Task: estimate the PBEsol result for La4Ce2CoSn2 in Amm2.
Answer: magnetic moment per atom 0.22 Bohr magnetons per atom

Q: What does N12 give for a (100)-oriented Si2V2W surface in P4/mbm (t_film = 19.3 Å)?
A: The density of states within about 0.2 eV of the Fermi energy is 0.818 states/eV per atom.

Q: What does r2SCAN give for a (100)-oriented As4CdGeIn2 surface in I-42m (t_film = 9.0 Å)?
A: The avg. NN distance rNN is 2.605 Å, the film thickness (nucleus to nucleus) is 8.942 Å and the minimum distance between any two atoms is 2.479 Å.

Task: estimate the PBEsol result for Lu substituting for Ba (6-fold site) in palmierite-type Ba3Nb2O8 in R-3m (1 in 12) (remark: doubtful: it includes the strain energy of another functional's geometry).
Answer: energy of substitution 2.03 eV

Q: What does r2SCAN give for CdS5Zn4 in Imm2?
A: The mh* (harmonic average over directions) is 0.470 m_e.

Q: What does r2SCAN give for a (010)-oriented HgSSeZn surface in Pm (t_film = 14.1 Å)?
A: The surface energy γ is 0.24 J m⁻².

Q: What does HSE06+D3(BJ) give for Y_Hf (next to 3 Se and 3 Te) in Hf2SeTe5Zr in P3m1 (12.5% Y substitution)?
A: The density of states within about 0.4 eV of the Fermi energy is 0.153 states/eV per atom.

Q: What does r2SCAN give for Cs2F6H3Tl in C2/m?
A: The energy relative to the composition-weighted average of CsHF2 and TlHF2 in their R-3m forms is -0.142 meV/atom.

Task: estimate the r2SCAN result for a (010)-oriented GeLa6Te5 surface in C2/m (t_film = 6.7 Å).
Answer: computed energy band gap 0.00 eV

Task: estimate the r2SCAN result for Co4InSe8 in F-43m.
Answer: unit-cell parameter a 10.23 Å

Q: What does MACE-MPA-0 (machine-learned potential) give for C3HfTi2 in I4/mmm (remark: without LO-TO splitting)?
A: The ω_max(Γ) is 663 cm⁻¹.

Q: What does rVV10 give for Zn substituting for In (site 5 of 5) in In5Ga3Se8 in P3m1 (1 in 15)?
A: The energy of substitution is 0.39 eV.

Q: What does GAM give for a (001)-oriented CsI5Tl4 surface in Immm (t_film = 12.5 Å)?
A: The electron affinity χ is 2.62 eV.

Task: estimate the LDA result for the (0001) surface of Fe2Al in P-3m1 (5.1 Å film) (remark: doubtful).
Answer: surface energy γ 2.28 J m⁻²

Q: What does r2SCAN give for CoCu4S7Sn2 in C2 (remark: not the ground state)?
A: The magnetic moment per atom is 0.21 Bohr magnetons per atom.

Q: What does r2SCAN give for Ag substituting for Sr in SrCa2WN4 in Pmn21 (1 in 4)?
A: The energy of substitution is 4.95 eV.